Simulation summary

Calculations on Zn-substituted γ-InSe (R3m, 6.25% Zn on the In site, 1.1×10²¹ cm⁻³) (bulk layered crystal, periodic array of neutral dopants, site beside 3 Se and 1 In (in its layer's lower half, along z), at the undoped r2SCAN+rVV10 lattice, site symmetry 3m, no spin-orbit coupling) with TASK on r2SCAN+rVV10 geometries (remark: not checked against measurements; another form is close in energy, and other methods may prefer it) yield a Zn share of the CB edge of 0.8 % and a minority-minus-majority spin splitting of the conduction band minimum (CBM) of 0.005 eV.